Crystal; System; Functional; Remark; Result
a-GaZnO (Ga:Zn = 1:5); Zn atom (bonded to 4 O at 1.96 to 2.00 Å), quenched sample no. 2, free of defects; HSE06 on r2SCAN geometries; "such values missed their lab check; a learned potential made the glass"; QCC C_Q for Zn-67 -16.5 MHz
[CrCl(H₂O)₄]+ (solvent: water); square pyramidal, quintet; ωB97M-V/SMD//B3LYP-D4 with no outer waters; -; "IAO partial charge of Cr 1.22 e; IAO charge on the Cl ligand -0.70 e; mean IAO partial charge on the H₂O ligands 0.12 e; q_IAO(most positive H) 0.442 e; spin population on Cr 3.90"
fluorinated wurtzite ZnO(10-10), with 11.9 F per nm²; "ligand transfer F* + SiCl4 → Cl* + SiFCl3, which hands Cl to a top Zn atom (originally bonded to 4 F and 1 O; already with 1 Cl in place of as many F), 1.34 nm² cell"; transition-state theory on r2SCAN+rVV10; "this method missed its lab check on barriers; the surface is metastable, as it has a lower form"; "log10 of the rate per empty site in s⁻¹ for gas-phase reactant at 1 Torr crossing the barrier at 150 °C -0.4; log10 of the rate per empty site in s⁻¹ for gas-phase reactant at 1 Torr crossing the barrier at 250 °C -0.1; log10 of the rate per empty site in s⁻¹ for gas-phase reactant at 1 Torr crossing the barrier at 350 °C 0.1; lg(k/s⁻¹) at 150 °C, reactant already adsorbed 4.9; lg(k/s⁻¹) at 250 °C, reactant already adsorbed 6.2; lg(k/s⁻¹) at 350 °C, reactant already adsorbed 7.0"
outward diffusion of F at the Al-terminated γ-TiAl(110) surface; indices of the four-atom cell, 1.5 F atoms/nm², from its most stable site up to 2.15 Å deep to that on the surface; BEEF-vdW + harmonic transition-state theory on rescaled rev-vdW-DF2 geometries and vibrations; not checked against measurements; "lg(k/s⁻¹) at 200 °C 8.3; lg(k/s⁻¹) at 300 °C 9.1; lg(k/s⁻¹) at 400 °C 9.7"
the reaction NH3* → NH2* + H* on Ru(0001) precovered with 0.6 cymene per nm²; 1.59 nm² cell, cymene: p-cymene; harmonic transition-state theory on rev-vdW-DF2; this method missed its lab check on clean surfaces' barriers; "log10(k_f/s⁻¹) at 200 °C 1.6; log10(k_f/s⁻¹) at 300 °C 3.5; log10(k_f/s⁻¹) at 400 °C 5.0; log10 of the reverse reaction rate per site in s⁻¹ at unit coverages and 300 °C 1.3"
three-coordinated Si defect (2 × Si, 1 × O neighbors) near the interface of Si(001) with a SiO₂/HfO₂ stack, SiO₂ next to the Si; 0.6 Å into the Si from interface 1, the upper (001) face of Si against SiO2, total charge +1, reaction: Si-H + H in a bond of the channel → bare Si + H2; r2SCAN + transition-state theory with a kT/h prefactor; "one path at one site in one model; the same calculation in HSE06 missed its lab check"; "decadic logarithm of the ZPVE-corrected rate constant of the reverse reaction in s⁻¹ at 125 °C 3.9; decadic logarithm of the ZPVE-corrected rate constant of the reverse reaction in s⁻¹ at 400 °C 7.8"
gas-phase dissociative ionization e⁻ + GaH2(NMe2) → GaH(NMe2) + H⁺ + 2 e⁻; -; B2GP-PLYP-D3(BJ)//ωB97X-D3(BJ); not checked against measurements; reaction threshold energy from thermochemistry at 0 K 16.99 eV
a-Ta₂O₅ (4.7 OH/nm²); bis(ethylbenzene)molybdenum adsorbed, 1.27 nm² periodic slab model; transition-state theory on rev-vdW-DF2//r2SCAN+rVV10; "not checked against measurements; crowded by its periodic images; one patch of a glass that a learned potential made; the slab has a lower form"; "E_a(molecular desorption, 250 °C) in the Arrhenius rate law 1.05 eV; base-10 logarithm of the rate constant for desorption of the intact molecule in s⁻¹ at 150 °C 5.9; base-10 logarithm of the rate constant for desorption of the intact molecule in s⁻¹ at 250 °C 8.3; base-10 logarithm of the rate constant for desorption of the intact molecule in s⁻¹ at 350 °C 10.0; base-10 logarithm of the rate constant for desorption of the intact molecule in s⁻¹ at 450 °C 11.1"
bare AlN(10-10); "C atom (in CH3; bonded to 3 H, and to Al of the surface) of reacted AlMe3 (split into C2H6Al (on Al and N) and CH3 (on Al)), coverage 1.08 per nm²"; r2SCAN ΔSCF on r2SCAN+rVV10 geometries; "its lab check passed, but had no case like this; other products may be lower"; C 1s core-level binding energy (CLBE, from the surface's pre-adsorption vacuum level, aligned to one measured peak) 287.76 eV
low-density a-InGaZnO₄ model with ρ = 5.24 g·cm⁻³; "O atom (neighbours Zn at 1.93 Å (which has 3 O), In at 2.11 Å (5 O), In at 2.14 Å (5 O); 3.42 Å from the defect) at an O vacancy (charge +2; the missing O was bonded to 2 Ga and 1 Zn; nearest metals Ga at 2.2 Å, Zn at 2.3 Å, Ga at 2.6 Å, Zn at 3.0 Å and Ga at 3.3 Å)"; LAK ΔSCF on r2SCAN geometries; "not checked against measurements; a learned potential made the glass; the structure isn't a minimum in HSE06; includes a lasting rearrangement of the glass; without the cell's charged background, about 0.2 eV higher per unit of positive charge"; O 1s binding energy relative to the average for oxygen in the defect-free film -1.02 eV
an O vacancy in a stack of monoclinic ZrO2(010) between TiN(001) electrodes; 2.0 Å from the electrode's outer plane at interface 1, at a site bonded to 1 Ti + 2 Zr, 9.2×10¹³ per cm²; LAK; one site in one model; Bader electrons gained by the electrode from the defect 0.40
the gas-phase dissociative electron attachment e⁻ + GeHMeCl → GeHMe + Cl⁻; -; B2GP-PLYP-D3(BJ)//ωB97X-D3(BJ); not checked against measurements; reaction threshold energy from thermochemistry at 0 K -0.40 eV
o-HfO₂ (Pca2₁, polar); (111) epitaxial film, in-plane biaxial strain +3%; LDA; not checked against measurements; calculated energy gap 4.29 eV
gaseous Fe(C6H6); name: (benzene)iron; B2GP-PLYP-D3(BJ)//ωB97X-D3(BJ); not checked against measurements; "first vertical ionization energy 5.82 eV; EA_v 0.10 eV"
4H-silicon carbide; Hᵢ defect, polytype 4H, defect charge -1, defect conc. 1E20/cm3, temp. 300 K, RTA, excl. free-carrier scattering; r2SCAN + T-matrix and Boltzmann transport; "this method missed its lab check on dopants that give free carriers; the defect's scattering is probably a little low"; "vibrational frequency below which modes carry 50% of the phonon heat flux 3.7 THz; phonon mean free path ℓ at which the normalised accumulated κ is 50% 990 nm"
polar orthorhombic zirconia; Liᵢ defect; DD-RSH-CAM; -; "d_min(Li–O), q = +1 1.78 Å; d_min(Li–O), q = 0 1.80 Å"